First-principles data

compound, case, theory, result
gaseous Cu(OH)2, name: dihydroxocopper, ωB97M-V//ωB97X-D3(BJ), "Cu 3d character of the added electron's orbital in the geometry-optimised anion 62 %; Cu 4s character of the added electron's orbital in the geometry-optimised anion 19 %; O 2p character of the added electron's orbital in the geometry-optimised anion 17 %; r_rms (added-electron orbital, anion at its optimized geometry) 1.2 Å"
gaseous Cu(OMe)2, name: dimethoxocopper, ωB97M-V//ωB97X-D3(BJ), "Cu 3d character of the added electron's orbital in the geometry-optimised anion 54 %; O 2p character of the added electron's orbital in the geometry-optimised anion 27 %; Cu 4s character of the added electron's orbital in the geometry-optimised anion 12 %; r_rms (added-electron orbital, anion at its optimized geometry) 1.5 Å"